DFT results

Within HSE, C4N4Na2Pd (space group No. 82) is found to have an energy of formation of -0.06 eV/atom.
AsRhSr (space group No. 198) was studied in r²SCAN, where its energy of formation equals -1.00 eV/atom.
SrPtP (space group P-6m2) was studied in optB86b-vdW, where its energy of formation equals -1.14 eV/atom.
Au2In3 (space group No. 164) was studied in r²SCAN, where its energy of formation equals -0.23 eV/atom.
Within GGA-PBEsol, CaMg2Si3 (space group No. 191) is found to have an energy of formation of -0.06 eV/atom.
Within r²SCAN, rubidium tantalate (space group No. 160) is found to have an energy of formation of -2.82 eV/atom.
LaSi2Y (space group No. 63) was studied in r²SCAN, where its energy of formation equals -0.84 eV/atom.
Os3Sn7 (space group No. 229) was studied in r²SCAN, where its energy of formation equals 0.05 eV/atom.
AsGeTh2 (space group No. 166) was studied in r²SCAN, where its energy of formation equals -1.28 eV/atom.
Within r²SCAN, β-silver aluminum oxide is found to have an energy of formation of -2.10 eV/atom.
GaLiO8Rh4 (space group No. 216) was studied in r²SCAN, where its energy of formation equals -1.26 eV/atom.
Within r²SCAN, cadmium indium sulfide (space group No. 227) is found to have an energy of formation of -0.81 eV/atom.
Be3Te4Zn (space group No. 215) was studied in r²SCAN, where its energy of formation equals -0.47 eV/atom.
Mg2PdPt (space group No. 139) was studied in r²SCAN, where its energy of formation equals -0.83 eV/atom.
PdPtCd2 (space group P4/mmm) was studied in r²SCAN, where its energy of formation equals -0.43 eV/atom.
RbBa2Nb3O10 (space group Cmcm) was studied in r²SCAN, where its energy of formation equals -3.05 eV/atom.